Computed values

LDA run on Ga2AlAs3 (C2), (100) surface, 18.0 Å film finished: surface formation energy = 0.88 J m⁻²